Formula; Symmetry; Method; O K-edge linear dichroism [Mb]; E_CBM − E_peak for the first O K-edge XANES peak (BSE) [eV]
Cl3 Nd3 O6 U1; #176; BSE on r2SCAN; 0.30; 0.8